When an In atom (bonded to 6 O; 2.85 Å from the defect) at interstitial H (charge -1; as a hydroxyl; nearest metals Ga at 2.6 Å, Zn at 2.6 Å, Zn at 2.8 Å, In at 2.9 Å and In at 3.1 Å) in amorphous InGaZnO4 is calculated with DFT (r2SCAN) (remark: such values missed their lab check, which had only other elements; a learned potential made the glass; metals trap two of the electrons, and in HSE06 such forms are almost never as stable as charge +1), the ¹¹⁵In quadrupolar coupling constant C_Q is 164 MHz and the η_Q is 0.55.